Compound & Space group & System & Method & Calculated electronic gap between occupied and empty levels [eV] \\
\hline
InGa3Te2Se2 & P3m1 & - & LDA & 0.022 \\
As2 Ga6 P1 Sb3 & Pm & neutral antimony monovacancy (site 2 of 3), simulation box of 24 atoms & PBE & 0.000 \\